First-principles data

When a neutral Nb interstitial in Nb3Ni5Sb5 (C2) (26-atom cell, from the pure elements) is calculated with HSE06 (remark: doubtful: it includes the strain energy of another functional's geometry), the formation energy E<sub>f</sub> is 1.0 eV.
We ran HSE06 on Cd<sub>2</sub>Hg<sub>2</sub>MgZn<sub>5</sub>Se<sub>10</sub> (Pm) and found that its strong optical absorption onset E<sub>onset</sub> at 10 μm⁻¹ is 2.749 eV, its spectral reflectance at 589 nm is 24.80 %, its real refractive index (589 nm) is 2.954, its real refractive index (193 nm) is 2.602 and its 193 nm extinction coefficient is 2.262.
When Zr<sub>4</sub>Ni<sub>7</sub>Ge<sub>6</sub> (Im-3m) is calculated with HISS, the N(E) within ~0.4 eV of E<sub>F</sub> is 0.588 states/eV per atom.
When the (110) surface of Pd4Ni5 (I4/mmm) (11.0 Å film) is calculated with PBEsol, the total magnetic moment per atom is 0.6 μB/atom.
We ran r²SCAN on the (110) surface of VCo2Ga (Fm-3m) (4.0 Å film) (remark: doubtful) and found that its work function φ is 4.6 eV.
We ran TASK on a Bi-on-Mg substitution in normal spinel magnesium aluminate (1 in 8) and found that its total magnetization of the cell is 0.996 μB and its maximum local spin moment is 0.400 μB.
When Rh<sub>8</sub>Ni(1 1 0) (I4/mmm) (16.9 Å film) is calculated with MACE-MPA-0 (machine-learned potential), the γ<sub>surf</sub> is 2.3 J/m2.
We ran HSE06 on TaPd<sub>2</sub>Cu (I4/mmm) (remark: doubtful: it includes the strain energy of another functional's geometry) and found that its ΔH<sub>f</sub> is -0.4 eV/atom.
When chalcopyrite CuBSe<sub>2</sub>(1 1 0) (5.6 Å film) is calculated with TASK, the VBM depth below vacuum is 5.3 eV.
We ran HSE06 on a Hf-on-Sc substitution (site 1 of 3) in Sc<sub>3</sub>MnS<sub>6</sub> (R3) (1 in 9) (remark: doubtful: it includes the strain energy of another functional's geometry) and found that its substitutional energy is -0.7 eV.
When ordered PbS<sub>0.6</sub>Se<sub>0.4</sub> (C2/m) is calculated with HSE06, the theoretical lowest direct band-gap energy E<sub>dir</sub> is 0.832 eV.
When Sn substituting for Sb (next to 2 Ga and 2 In) in InGa4P2Sb3 (Cm) (1 in 9) is calculated with HSE06, the substitutional energy is 0.8 eV.
We ran HSE06 on Ba<sub>2</sub>RhNi<sub>2</sub> (R-3m) (remark: doubtful: it includes the strain energy of another functional's geometry) and found that its ΔH<sub>f</sub> is -0.1 eV/atom.
When WAl3 (Fmmm) is calculated with LDA, the N(E) within ~0.4 eV of E<sub>F</sub> is 0.647 states/eV per atom.
We ran HSE06 on Fe<sub>5</sub>Co<sub>3</sub>(1 0 0) (I4/mmm) (7.9 Å film) and found that its N(E) within ~0.2 eV of E<sub>F</sub> is 0.251 states/eV per atom, its DOS spin polarization near E<sub>F</sub> is 0.64 % and its maximum local spin moment is 3.298 μB.
We ran PET-OMat-S (machine-learned potential) on a C-on-N substitution in LaHfNO<sub>2</sub> (I2<sub>1</sub>2<sub>1</sub>2<sub>1</sub>) (1 in 6) and found that its substitutional energy is 4.2 eV.